At the r2SCAN+rVV10 level, the reaction Si-H + CH3OH → Si-OCH3 + H2 of one molecule with one Si-H bond in amorphous SiC:H with a hydrogen content of 42 at.% (simulation cell Si₄₀C₄₄H₆₀) (at one 1.49 Å bond picked for a low transition state, with the attacked Si bonded to 1 H and 3 C, and the leaving H to 1 Si, at the transition state) (remark: the glass is a bond-switching model) shows an imaginary wavenumber with the rest of the glass held still of 1020 cm-1, a distance from the attacked Si to the leaving H of 1.81 Å, a distance from the attacked Si to the molecule's O of 1.84 Å, a distance from the molecule's O to the transferred H of 1.10 Å and a distance from the leaving H to the transferred H of 1.19 Å.
According to optB88-vdW//rev-vdW-DF2, the elementary step Si₂H₆* → SiH₃SiH₂* + H* on NiSi₂(111) (Si termination) with CO pre-adsorbed at 7.8 per nm² (1.15 nm² cell) (remark: the same calculation in rev-vdW-DF2 missed its lab check on clean surfaces' barriers; the surface itself rearranges; the layer rearranges into a lower form than its reference; the layer has a lower arrangement that the search missed; counts from the reactant's rearranged layer; the top may be too high, as its layer is in a higher form than the reactant's; the layer is metastable; only an estimate, as no saddle converged) has an activation barrier from the adsorbed reactant of 0.58 eV.
According to ωB97X-D3(BJ), the encounter complex in the gas-phase protolytic reaction of ScBrF₂ with HF yielding ScF₃ and HBr (singlet) has an entropy at 298 K and 1 bar relative to the separated reactants of -130.0 J/(mol K) and a total Hirshfeld charge on the first reactant's atoms of -0.11 e.
According to HSE06, the (Cl_O + Fᵢ) complex in m-zirconia (in its lowest form at each charge) (remark: not checked against measurements) has a lowest principal value of the elastic dipole (positive if it expands the crystal) (charge +2, Fermi level at the valence band top) of 8.2 eV, a middle principal value of the elastic dipole (positive if it expands the crystal) (charge +2, Fermi level at the valence band top) of 16.3 eV and a highest principal value of the elastic dipole (positive if it expands the crystal) (charge +2, Fermi level at the valence band top) of 28.3 eV.
According to HSE06-D3(BJ), the band of the Si-O stretch of OH bonded to Hf and Si (one mode per cell) at the reacting site after the step O-HfBr3* + NH3 → O-HfBr2(NH2)* + HBr (earlier: HfBr4 binds at O-H and loses Br as HBr) on α-cristobalite SiO2(101) with 4.9 single silanols per nm² (1.6 nm² cell) (remark: not checked against measurements; the product may have lower forms) has an infrared intensity (per cell, field normal to the surface) of 54 km/mol.
At the ωB97M-V with measured sublimation enthalpies and rev-vdW-DF2's formation energy of the solid level, the reaction 1/2 [Cu(Me-amd)]2(g) + 7/2 [AlH(CH3)2]2(g) → CuAl2(s) + Al(Me-amd)(CH3)2(g) + 4 Al(CH3)3(g) + 7/2 H2(g) (Me-amd: N,N'-dimethylacetamidinate) (remark: this method missed its lab check) shows a reaction enthalpy at 298 K of -0.34 eV.
According to HSE06, a P_Mg center in cubic ordered Mg₀.₂₅Zn₀.₇₅Se (P-43m, No. 215) (an ordered alloy) has an emission width at 300 K (hole capture at charge 0) of 0.54 eV.
According to PBEsol, a Mn_In center in rhombohedral indium gallium zinc oxide (ZnInGaO₄) (R3m, No. 160) (ordered model, charge +1, 3 unpaired electrons) (remark: its small supercell probably lowers the symmetry) has a distance from Mn to O (the 2 nearest O) of 1.95 Å, a stretching force constant between Mn and O (the 2 nearest O) of 3.4 eV/Å², a distance from Mn to O (the 3rd to 5th nearest O) of 1.96 Å, a stretching force constant between Mn and O (the 3rd to 5th nearest O) of 3.0 eV/Å², a distance from Mn to O (the 6th nearest O) of 1.98 Å and a stretching force constant between Mn and O (the 6th nearest O) of 2.4 eV/Å².
According to r2SCAN+rVV10, monoclinic (P21/c) ZrO2 with La on 6.25% of the cation sites and Cl on 3.12% of the anion sites (stress-free, one quasi-random Zr30La2O62Cl2 cell) (remark: not checked against measurements) has a Hill bulk modulus of 162 GPa and a Hill shear modulus of 87 GPa.
At the LDA level, a bilayer of PtSSe (S-Pt-Se from the bottom) on SnS2 midway between AbC AbC and AbC BcA stacking (sites lettered from the bottom, anions in capitals, strained to a common lattice) (remark: not checked against measurements) shows an energy relative to AbC AbC stacking of 41.48 meV per unit cell, an interlayer spacing between the facing atomic planes of 2.795 Å and an electrostatic potential step (vacuum above minus below) of 574.8 mV.
According to r²SCAN, Hf-site Si near the a-HfO₂/a-In₃GaZn₂O₈ interface (2.5 Å into the amorphous HfO2 from interface 1, at a site bonded to 8 O, Fermi level at the VBM of amorphous In3GaZn2O8, against Si and hcp Hf) (remark: one site in one model; not converged with the cell's size; not checked against measurements) has a formation energy (charge +4) of 4.48 eV, a formation energy (charge +3) of 3.79 eV and a formation energy (charge 0) of 3.57 eV.
According to r²SCAN, interstitial O close to the interfaces between SiO₂ and both polar basal faces of 4H-SiC (model 3) (0.7 Å into the amorphous SiO2 from interface 1, the Si face, (0001), of 4H-SiC against SiO2, bonded to 1 C + 1 Si at charge +2, bonded to 2 Si at charge -2) (remark: one site in one model; one charge is only metastable; a charge may be bound only by the small cell; the same calculation in HSE06 missed its lab check) has a transition level above valence band of 4H-SiC (0/-1) of 3.03 eV and a transition level above valence band of 4H-SiC (-1/-2) of 3.24 eV.
At the harmonic transition-state theory on RPBE//rev-vdW-DF2 level, the reaction SiH2I2* → SiHI2* + H* on Si-terminated PtSi(011) (axes b < a < c) precovered with 3.8 CH3 per nm² (1.58 nm² cell) (remark: the reactant is unbound in this method, so this means little) shows a log10 of the forward rate constant in s⁻¹ (200 °C) of 12.2, a log10 of the forward rate constant in s⁻¹ (300 °C) of 12.2 and a log10 of the forward rate constant in s⁻¹ (400 °C) of 12.2.
At the r2SCAN+rVV10 level, the reaction Al-N-H* + SiH2Cl2 → Al-N-SiH2Cl* + HCl (next cycle's ligand exchange; following N-H* + AlMe3 → N-AlMe2* + CH4 and then N-AlMe2* + NH3 → N-AlMe(NH2)* + CH4 and then N-AlMe(NH2)* + NH3 → N-Al(NH2)2* + CH4; the grafted Al is bonded to one N and two NH2 of the surface) on β-Si3N4(0001) with 6.0 NH2 and 6.0 NH per nm² (1.50 nm² cell) shows a highest occupied level of the slab (before the step, relative to vacuum) of -4.43 eV, a lowest unoccupied level of the slab (before the step, relative to vacuum) of -0.80 eV and a change in the cell's outward dipole (at the transition state, from the surface before the step) of -1.33 e Å.
At the rev-vdW-DF2 level, the reaction MoH2(EtCp)2* → MoH2(cyclo[C(CH2CH2)CHCHCHCH])(EtCp)* + H* on Mo(110) (remark: this method missed its lab check; an adsorbate's ring lies on the surface, and has nearly left its metal; it probably has a faster way to split) shows an activation barrier from the adsorbed reactant of 0.70 eV.
At the RPBE//rev-vdW-DF2 level, the reaction HCOOH* → HCO* + OH* on Ir(111) precovered with 1.9 (MeCp) per nm² (1.61 nm² cell) (remark: the clean surface's cell may differ in width) shows an energy of the transition state less that on the clean surface, both relative to the gas of 0.23 eV.
According to harmonic transition-state theory on rev-vdW-DF2, the dissociation of adsorbed Mo(CO)₆ into adsorbed Mo(CO)₅ and CO on the Si-terminated Mo₅Si₃(110) surface (remark: this method missed its lab check on barriers) has a log10 of the forward rate constant in s⁻¹ (200 °C) of 6.2, a log10 of the forward rate constant in s⁻¹ (300 °C) of 7.2, a log10 of the forward rate constant in s⁻¹ (400 °C) of 7.8 and a log10 of the reaction probability per collision from the gas (300 °C) of -6.4.
At the HSE06 on r2SCAN geometries level, an O atom (bonded to 2 In and 2 Ga at 1.90 to 2.62 Å) in amorphous oxide with a metal composition of In:Ga:Zn = 3:1:1 (defect-free, quenched sample 7) (remark: such values missed their lab check; a learned potential made the glass) shows a quadrupole coupling C_Q of ¹⁷O of 4.93 MHz.
At the HSE06 level, the (Ge_Al + V_O) complex in alpha-alumina (R-3c, No. 167) (net spin 0 μB at charge +1 and 1 μB at charge 0) (remark: such values missed their lab check) shows a relaxation energy (charge +1, from the geometry of charge 0) of 1.31 eV, a Huang Rhys factor (charge +1, from the geometry of charge 0) of 19, an effective phonon energy (charge +1, along the +1/0 configuration coordinate) of 60 meV, a relaxation energy (charge 0, from the geometry of charge +1) of 1.36 eV, a Huang Rhys factor (charge 0, from the geometry of charge +1) of 20 and an effective phonon energy (charge 0, along the +1/0 configuration coordinate) of 59 meV.
According to r2SCAN molecular dynamics, the recoil ejection of HfCl3 from the surface of Cl-modified a-HfO₂ (O → 2 Cl, 5.0 per nm²), initially bare (kick along the outward normal to the group HfCl3 as a whole, which has 1 Hf-O and 2 Hf-Cl bonds to the surface and whose Hf lies 1.94 Å below the highest atom, 1.19 nm² cell at 0 K, one trajectory after a recoil of 2.429 eV, the departing fragment being the kicked atoms with any ligands that hung on them, less any that have broken away) (remark: may be off, as the trajectory didn't conserve energy well; a learned potential made the glass) has a greatest force pulling the departing fragment back of 1.60 eV/Å and a rise of the departing fragment at the greatest force of 0.50 Å.
At the r2SCAN+rVV10 level, monoclinic (P21/c) HfO2 with Ti on 12.5% of the cation sites (clamped to the polar phase's (111) plane at +2% biaxial strain, in its own lowest orientation, one quasi-random Hf28Ti4O64 cell) (remark: not checked against measurements) shows an energy relative to the polar Pca21 film of -15.3 meV per formula unit.
At the r2SCAN on HSE06 geometries level, an Auᵢ center in gallium nitride (GaN) (charge +2, spin 1/2, about Cs symmetry, nucleus: N with 2 Ga at 1.89 Å and 1 Au at 1.90 Å, with the most spin) (remark: in a test radical the isotropic part was over 25% off the all-electron value) shows an isotropic ¹⁴N hyperfine coupling a of 51.2 MHz and an axial ¹⁴N hyperfine coupling b (A∥ = a + 2b) of 34.7 MHz.
At the r²SCAN level, an O atom (bonded to 3 Ga and 1 Zn; 2.51 Å from the defect) at an O vacancy (charge 0; the missing O was bonded to 1 Ga and 3 Zn; nearest metals Zn at 1.6 Å, Zn at 1.6 Å, Zn at 1.9 Å, Ga at 2.2 Å and Ga at 3.2 Å) in Ga-Zn-O in the amorphous phase (Ga:Zn at. ratio 1:1) (remark: such values missed their lab check; a learned potential made the glass) shows a quadrupole coupling C_Q of ¹⁷O of 2.99 MHz and a field-gradient asymmetry η of 0.52.
According to r²SCAN, a regular Ge-Si bond near the interface of SiO2 on Ge(001) (0.2 Å into the amorphous SiO2 from interface 2, at a site bonded to 2 Ge + 1 O + 1 Si) (remark: one site in one model; one charge is only metastable; includes a wider rearrangement of the stack; the defect moves or rebonds away from this site; a lower state of another sort isn't counted; not converged with the cell's size; the same calculation in HSE06 missed its lab check) has a transition level above valence band of Ge (+2/0) of -0.28 eV.